compound & space group & theory & calculated smallest direct gap [eV] \\
\hline
ordered BaSe$_{0.8}$Te$_{0.2}$ & I4/m & TASK & 3.358 \\